Computed values

Q: What does r2SCAN+rVV10 give for MoCl5 adsorbed on a full inhibitor layer of butylamine (bound by BuNH2 → C4H10N* + ½ H2; 5.6 per nm²), less one molecule per cell, on TiN (100), bare (A = 1.78 nm² per cell)?
A: The closest Mo···N contact, Mo of the molecule to N of an inhibitor is 2.32 Å, the minimum interatomic distance between Cl of the adsorbed molecule and Ti of the substrate surface is 2.46 Å, the height of the precursor Mo atom above the topmost heavy atom of the undisturbed layer is -2.8 Å and the net Bader charge of the adsorbed molecule is -1.44 e.